First-principles data

At the r2SCAN level, a two-dimensional structure of As4Se3S3 (+2% uniaxial strain along the shortest lattice vector) shows a calculated lowest direct band-gap energy E_dir of 2.464 eV. According to HSEsol, HfZrTi2O8 in P-4m2 (-1.6% biaxial strain in the (110) plane) has a calculated lowest direct band-gap energy E_dir of 3.785 eV.